First-principles data

| Compound | Space group | System | Theory | Remark | Result |
|---|---|---|---|---|---|
| H/Ge(110) (H-capped everywhere but the reacting site) | - | gain peak (mostly the Ge-H stretch of GeH bonded to four Ge) in the infrared difference spectrum (after less before, reacting groups only, field normal to the surface, 20 cm-1 line width) of the step GeH3* → GeH* + H2(g) (at two bonded surface atoms (Ge-GeH3 and Ge-H)), simulation cell of 1.4 nm² | r²SCAN+rVV10 | not checked against measurements; the product may have lower forms | IR band strength gained per cell, quoted for a single line with the same peak height 3.3 km/mol |
| gaseous MnCp(CO)(NH3) | - | name: ammine(carbonyl)(cyclopentadienyl)manganese | binary-encounter-Bethe (BEB) theory on G0W0 levels//ωB97X-D3(BJ) | not checked against measurements; a ground state's spin is unsure | total electron ionization cross section at 8 eV 0.549 Å²; total electron ionization cross section at 10 eV 1.63 Å²; total electron ionization cross section at 12 eV 2.81 Å²; total electron ionization cross section at 15 eV 5.23 Å²; total electron ionization cross section at 20 eV 9.87 Å²; total electron ionization cross section at 30 eV 16.8 Å² |
| gaseous Hf(NMe2)3(OSiH3) | - | name: tris(dimethylamido)(siloxo)hafnium | PBE0-D3(BJ)//ωB97X-D3(BJ) | not checked against measurements; the ion is at best metastable | adiabatic electron affinity -0.54 eV; vertical electron detachment energy of the anion 0.83 eV |
| ZrN | Fm-3m | Mg<sub>i</sub> diffusion | r²SCAN | not checked against measurements | barrier to long-range 3D migration 1.86 eV; highest saddle-point energy along the Mg diffusion path relative to bulk Mg 10.38 eV |
| fluorine-terminated silicon (100) in the 2×1 reconstruction (one F at each end of every dimer) | - | one impact of a neutral 75 eV Ar atom, incident normally, aim point 0.1 Å from the uppermost atom, F, path passing F 1.5 Å above the top at 0.11 Å and Si at the top at 0.60 Å, slab at 0 K, depth is distance below the host's highest atom, negative above it | r²SCAN molecular dynamics | the slab is thin for this impact; one trajectory, not a mean | depth coordinate of the projectile at time 29.7 fs -1.57 Å; depth coordinate of the projectile at time 46.6 fs -1.10 Å; depth coordinate of the projectile at time 103.6 fs -0.33 Å; depth coordinate of the projectile at time 214.6 fs -1.03 Å; depth coordinate of the projectile at time 337.6 fs -2.34 Å; depth coordinate of the projectile at time 409.6 fs -3.10 Å |
| clean m-HfO<sub>2</sub>(-111) | - | one impact of a neutral 25 eV C atom, incidence along the normal, b = 1.69 Å to O at the top and b = 0.10 Å to Hf at depth 0.9 Å below the top, aimed 0.1 Å from the highest Hf atom, slab at 0 K, when the force on the projectile is greatest | PBEsol on r²SCAN geometries | not checked against measurements; one trajectory, not a mean | potential energy relative to the slab at rest and the projectile at infinity 21.07 eV |
| cleavage of the Si–Ge bond by aqueous NH<sub>2</sub>O⁻ in the SiH<sub>3</sub>-GeH<sub>3</sub> cluster model of SiGe | - | 3 added explicit waters, c(etchant) = 1 mol/L, along the associative path | ωB97M-V/SMD//B3LYP-D4 | this method missed its lab check; no saddle was found, so a constrained structure stands in for it | ΔG(isolated reactants → transition state 2) for cleavage of the Si–Ge bond at 25 °C 9.5 kJ/mol |
| reaction Ru(hfac)2(CO)2(g) + 11 HCHO(g) → Ru(s) + 3 C2H4(g) + 17 CO(g) + 12 HF(g) | - | hfac: hexafluoroacetylacetonate | r²SCAN+rVV10//rev-vdW-DF2 | this method missed its lab check, putting depositions too far uphill | reaction energy without zero-point or thermal corrections 6.31 eV; reaction Gibbs energy at 200 °C with all gaseous species at partial pressures of 1 bar -9.39 eV; reaction Gibbs energy at 300 °C with all gaseous species at partial pressures of 1 bar -12.45 eV; reaction Gibbs energy at 400 °C with all gaseous species at partial pressures of 1 bar -15.49 eV |
| non-crystalline In–Ga–Zn oxide with [In]:[Ga]:[Zn] = 1:4:1 | - | Ga atom (bonded to 4 O; 3.90 Å from the defect) at an O vacancy (charge 0; the missing O was bonded to 3 Ga; nearest metals Ga at 1.4 Å, Ga at 1.7 Å, Ga at 2.0 Å, Ga at 3.3 Å and Ga at 3.7 Å) | LAK on r²SCAN geometries | such values missed their lab check; a learned potential made the glass; includes a lasting rearrangement of the glass | ⁷¹Ga quadrupole coupling constant (C_Q) -19.1 MHz |
| α-Al2O3 | R-3c | Hf on Al's site next to Zr on Al's site, charge -1, spin 1/2, about C1 symmetry, nucleus: Al with 6 O at 1.74 to 2.06 Å, 3.33 Å from the atom with the most spin, mean of 2 alike | DD-PBE0 on HSE06 geometries | - | quadrupole coupling constant C<sub>Q</sub>(²⁷Al) -10.3 MHz; integrated spin magnetization in the atom's Voronoi volume 0.003 electrons |
| otherwise clean GaN(11-20) | - | reaction N2H4(g) + Cl* → N2H3* + HCl(g) (exchange with a surface group; the molecule's H atom bonds to the surface group's Cl atom, and the rest of the molecule stays on the surface) at a surface Ga atom, a neighbouring N bears H, 1.14 nm² cell | r²SCAN+rVV10 | - | difference in surface-normal dipole per cell, reacted surface without any gaseous product minus the step's starting surface (positive towards the vacuum) 0.75 e Å |
| tetragonal SrTiO<sub>3</sub>(001) exposing a bare SrO surface plane | - | etch step SF6(g) → 2 F (each on 2 Sr) + SF4 (on 1 Sr), where the SF4 is held only through its F, with no bond from its S to the surface (SF6 breaking its S-F bond), cell area 1.21 nm² | r²SCAN+rVV10 | - | difference in zero-point energy between the transition state and the adsorbed state (TS minus adsorbed) -0.14 eV; ZPVE correction to the saddle-point energy relative to isolated reactants -0.14 eV; ΔZPE_ads (before reaction) 0 eV; zero-point correction to ΔE<sub>r</sub>, infinitely separated reactants to product -0.16 eV |
| ordered In<sub>0.125</sub>Al<sub>0.875</sub>N | Cm | point defect Be<sub>Al</sub>, ordered alloy, Wyckoff position 4b, coordinated by 4 N at an average distance of 1.89 Å | HSE06 | - | nearest-neighbour distance d<sub>NN</sub> of Be (neighbour: N), charge +1 1.66 Å; Δr(Be) from the lattice site, q = +1 0.46 Å |
| bare Mo(110) | - | I atom (in I3Ti; bonded to Ti, and to 3 Mo of the surface; one of 3 alike) of reacted TiI4 (split into I3Ti (on Mo) and I (on Mo)), coverage 0.89 per nm² | PBEsol ΔSCF on r²SCAN+rVV10 geometries | its lab check passed, but had no case like this; other products may be lower | I 3d5/2 core-level binding energy relative to E<sub>F</sub> (calibrated against one experimental peak) 620.49 eV |
| gas-phase dissociative ionization e⁻ + HfCl3(OEt) → HfCl2(OEt)⁺ + Cl + 2 e⁻ | - | - | CCSD(T)//ωB97X-D3(BJ) | not checked against measurements | thermodynamic threshold energy at 0 K 12.33 eV |
| an intermediate of the gas-phase ligand exchange Ru(CH3)Cp(CO)2 + Al(CH3)3 → Ru(CH3)2(CO)2 + Al(CH3)2Cp | - | singlet, with both the old and the new bonds | PBE0-D3(BJ)//ωB97X-D3(BJ) | not checked against measurements | enthalpy relative to the separated reactants at 298 K 34.4 kJ/mol |
| Nb<sub>4</sub>N<sub>3</sub> | I4/mmm | solute Na atoms, element-rich limits at μ<sub>i</sub> = μ<sub>i</sub>(pure element) or where a vacancy formation energy reaches zero, other compounds neglected | optB86b-vdW on r²SCAN geometries | the same calculation in r2SCAN missed its lab check | activation energy for Nb-vacancy-mediated diffusion at equilibrium under Nb-rich conditions, referenced to the most stable site 5.50 eV; activation energy for Nb-vacancy-mediated diffusion at equilibrium under N-rich conditions, referenced to the most stable site 3.49 eV |
| bare RuAl(110) | - | ordered monolayer of the alkyne C20H38 (R-C≡CH → RCC* + ½ H2, R = octadecyl), 3.99 molecules per nm², 1 per cell | optB88-vdW on rev-vdW-DF2 geometries | this kind of calculation missed its lab check; r2SCAN+rVV10's magnetism here may be an artefact; such changes were mostly too negative; noisy by about 0.05 eV | overlayer-induced change in work function ΔW -0.69 eV |
| the reaction ScI3* + H* → ScI2* + HI* on Al/Sc-terminated Al3Sc(111) precovered with 10.3 H per nm² | - | 1.16 nm² cell | harmonic transition-state theory on RPBE//rev-vdW-DF2 | the path's real top is probably higher; only an estimate, as no saddle converged; may be too fast, as any rise to the separated fragments isn't counted | log10 of the forward rate constant in s⁻¹ at 200 °C, per site at unit coverages -8.1; log10 of the forward rate constant in s⁻¹ at 300 °C, per site at unit coverages -4.1; log10 of the forward rate constant in s⁻¹ at 400 °C, per site at unit coverages -1.3 |
| O vacancy with added 2 H near the interface of SiO2 on Si(001) (model 3) | - | 1.8 Å from interface 1 on the amorphous SiO<sub>2</sub> side | HSE06 | one site in one model; one charge is only metastable; the passivant doesn't stay bonded at the defect; its depth differs with its charge; this method missed its lab check | +2/0 trap level above the silicon valence band edge -1.11 eV; +1/0 trap level above the silicon valence band edge -2.83 eV |
| slab of GaN with SiO<sub>2</sub>-covered polar faces | - | Si atom (bonded to 2 O at 1.64 to 1.67 Å, 1 N at 1.79 Å and 1 Ga at 2.48 Å; 1.4 Å from the defect's centre; 1.1 Å into the amorphous SiO2 from the interface at the N face (000-1) of GaN) at an O vacancy (charge 0; 1.7 Å into the amorphous SiO2 from the interface at the N face (000-1) of GaN) in a stack | r²SCAN ΔSCF on HSE06 geometries | atoms' shifts narrowly missed their lab check; one small model of the interface; the frozen core made Si's shifts 12% too large in test molecules | E<sub>B</sub>(Si 2p, with defect) − E<sub>B</sub>(Si 2p, same atom without defect) -0.28 eV |
| In-Ga-O in the amorphous phase (In:Ga at. ratio 1:2) | - | In atom (bonded to 6 O at 2.11 to 2.41 Å), non-defective cell, melt-quench realization 7 | HSE06 on r²SCAN geometries | such values missed their lab check, which had only other elements; a learned potential made the glass; the sign means little, as η is near 1 | QCC C_Q for In-115 -146 MHz |
| reaction Hf(CH3OH)(MeCp)2N* → Hf(MeCp)2N* + CH3OH* on Hf/N-terminated HfN(100) | - | - | RPBE//rev-vdW-DF2 | - | E<sub>TS</sub> − E<sub>IS</sub>, with the adsorbed reactant as initial state 0.09 eV |
| transition state in the aqueous cleavage of the Ti-N bond of Ti(OOH)(OH)2-NHTi(OH)3 (a cluster model of titanium nitride in peroxide) by water | - | 3 further explicit waters, in pure water, hydrolysis; at this point: Ti-N breaks and H transfer | ωB97M-V/SMD//B3LYP-D4 | - | bond order (Wiberg) of the Ti–N linkage to the departing fragment 0.08; net atomic charge of the titanium centre from intrinsic atomic orbitals 1.48 e; IAO partial charge of the leaving nitrogen atom -0.91 e |
| gaseous GeHCl | - | name: chlorogermylene | binary-encounter-Bethe (BEB) theory on G0W0 levels//ωB97X-D3(BJ) | not checked against measurements | total electron ionization cross section at 70 eV 7.83 Å²; total electron ionization cross section at 100 eV 7.24 Å²; total electron ionization cross section at 200 eV 5.34 Å²; total electron ionization cross section at 500 eV 2.95 Å²; total electron ionization cross section at 1000 eV 1.74 Å² |
| amorphous In-Ga oxide (In:Ga = 1:5) | - | O atom (bonded to 2 In and 1 Ga; 3.63 Å from the defect) at an O vacancy (charge 0; the missing O was bonded to 1 In and 2 Ga; nearest metals Ga at 1.3 Å, Ga at 1.8 Å, In at 2.4 Å, Ga at 3.3 Å and Ga at 3.6 Å) | r²SCAN | such values missed their lab check; a learned potential made the glass | ¹⁷O quadrupolar coupling constant C_Q 6.45 MHz; EFG asymmetry parameter η 0.34 |
| Nb at the Σ5 (310)[001] symmetric tilt grain boundary in fcc Ir | - | substituting for Ir 1.8 Å from the boundary plane, one solute atom per 0.94 nm² | r²SCAN | this method missed its lab check | E<sub>seg</sub> relative to a substitutional site in bulk Ir (negative if bound) 0.21 eV |
| Ga-Zn-O in the amorphous phase (Ga:Zn at. ratio 1:2) | - | Zn atom (neighbours O at 1.86, 1.99 and 2.07 Å; H at 1.67 Å; nearest metal Zn at 2.56 Å; 1.67 Å from the defect) at an O vacancy holding two H (charge 0; as two H on metals; the missing O was bonded to 1 Ga and 3 Zn; nearest metals Zn at 2.0 Å, Ga at 2.2 Å, Zn at 2.3 Å, Zn at 2.3 Å and Ga at 3.3 Å) | HSE06 ΔSCF on r²SCAN geometries | not checked against measurements; a learned potential made the glass | core-electron binding energy shift ΔCEBE of Zn 2p from the Zn mean in the defect-free film 0.44 eV |
| rs-Al<sub>0.67</sub>Sc<sub>0.33</sub>N with 8.33 cation% Zn and 8.33 cation% Ti | - | cell and ions relaxed to zero stress, single Al<sub>24</sub>Sc<sub>16</sub>Ti<sub>4</sub>Zn<sub>4</sub>N<sub>48</sub> SQS cell | HSE06 on r²SCAN+rVV10 geometries | the same calculation in r2SCAN+rVV10 missed its lab check | relative energy (wurtzite phase = 0) 71.0 meV per formula unit |
| α-cristobalite SiO2(101) with 4.9 single silanols per nm² | - | reaction O-H* + SiHMe3 → O-SiMe3* + H2 (first ligand exchange), 1.63 nm² cell | r²SCAN+rVV10 | - | slab HOMO energy vs. vacuum before reaction -8.31 eV; E<sub>LUMO</sub> − E<sub>vac</sub> of the slab before reaction -1.59 eV; change in the supercell dipole moment along the outward surface normal from the pre-reaction surface to the TS 0.40 e Å |
| zinc-blende GaAs | F-43m | point defect P<sub>Ga</sub>, charge +2, Td symmetry, local vibrational mode: the only one, 3-fold degenerate | r²SCAN | - | fraction of the mode's kinetic energy localized on the defect's P atom 0.80; kinetic energy distribution (KED) fraction for the most strongly contributing of 4 As atoms located 2.39 Å from the defect P 0.04; fraction of the mode's kinetic energy on an As atom 2.39 Å from the defect's P (2nd largest fraction among 4 such atoms) 0.04; mode kinetic energy fraction on As at 2.39 Å from the defect P atom (3rd highest value among 4 such neighbors) 0.04; mode kinetic energy fraction on the 4th largest contributor of the 4 As neighbours 2.39 Å from the defect's P 0.04 |
| lithium-doped HfO<sub>2</sub> in the polar Pca2_1 phase, Li on 6.25% of cation sites with compensating V_O on 4.69% of O sites | - | fully relaxed, one Hf<sub>30</sub>Li<sub>2</sub>O<sub>61</sub> special quasirandom structure (SQS), single-domain, x_1 along the long axis and x_3 along P, with P referenced to fluorite | HSE06 | not checked against measurements; uncertain, as one strain is very soft | 33 component of the piezoelectric strain tensor d -0.5 pm/V; 31 component of the piezoelectric strain tensor d 2.1 pm/V; 32 component of the piezoelectric strain tensor d -3.5 pm/V; 15 component of the piezoelectric strain tensor d 3.5 pm/V; 24 component of the piezoelectric strain tensor d 10.1 pm/V |